DFT results

## bulk SiGe (F-43m) in which 3.12% of the germanium sites are occupied by beryllium (impurity density 7.3×10²⁰ cm⁻³), long-range-ordered alloy, regularly spaced neutral dopants, constrained to the pristine r2SCAN cell, no SO coupling
LAK on r2SCAN geometries results
remark: not checked against measurements
calculated undoped host band gap: 1.112 eV

## bulk GaSb (F-43m) in which 1.56% of the antimony sites are occupied by oxygen (impurity density 2.7×10²⁰ cm⁻³), neutral dopants in periodic images, cell of undoped host at r2SCAN+rVV10, 3m, no SOC
TASK on r2SCAN geometries results
remark: not checked against measurements
calculated undoped host band gap: 0.906 eV

## bulk CdTe (F-43m) in which 6.25% of the cadmium sites are occupied by sodium (impurity density 9.0×10²⁰ cm⁻³), neutral dopants in a periodic supercell, lattice constants fixed at the undoped r2SCAN+rVV10 values, without SOC
r²SCAN results
remark: not checked against measurements
calculated undoped host band gap: 1.208 eV

## Bi-doped 4H-SiC (P6₃mc, 0.781% of Si sites substituted, 3.8×10²⁰ cm⁻³), periodic supercell, dopant charge state q = 0, k site next to 4 C, undoped r2SCAN cell parameters, site point group 3m, SOC not included
r²SCAN results
remark: not checked against measurements
calculated undoped host band gap: 2.605 eV

## F-43m phase of ZnTe with Sb-for-Te substitution at 6.25% of the Te positions (doping level 1.1×10²¹ cm⁻³), neutral dopants in a periodic supercell, lattice constants fixed at the undoped r2SCAN+rVV10 values, without SOC
LAK on r2SCAN geometries results
remark: not checked against measurements
calculated undoped host band gap: 2.134 eV

## ZnS in the cubic F-43m structure with 6.25% of the S atoms replaced by I (1.6×10²¹ cm⁻³), periodic dopants in the neutral charge state, lattice vectors of the r2SCAN-relaxed undoped host, spin-orbit effects omitted
TASK on r2SCAN geometries results
remark: not checked against measurements
calculated undoped host band gap: 3.814 eV

## InAlP2 (P-4m2) doped with cadmium to 6.8×10²⁰ cm⁻³ (6.25% of the aluminum sites), long-range-ordered alloy, regularly spaced neutral dopants, constrained to the pristine r2SCAN cell, no SO coupling
TASK on r2SCAN geometries results
remark: not checked against measurements; the band edge that is followed isn't the host's outermost in this method
calculated undoped host band gap: 2.574 eV

## 4H-SiC (P63mc) with Zn on 6.25% of the Si sites (3.0×10²¹ cm⁻³), periodic array of neutral dopants, site beside 4 C (hexagonal), at the undoped r2SCAN lattice, site symmetry 3m, no spin-orbit coupling
LAK on r2SCAN geometries results
remark: not checked against measurements
calculated undoped host band gap: 3.008 eV

## 2H-MoS2 (P63/mmc) with Ti on 4.17% of the Mo sites (7.7×10²⁰ cm⁻³), bulk layered crystal, periodic array of neutral dopants, at the undoped r2SCAN+rVV10 lattice, no spin-orbit coupling
LAK on r2SCAN+rVV10 geometries results
remark: not checked against measurements
calculated undoped host band gap: 1.080 eV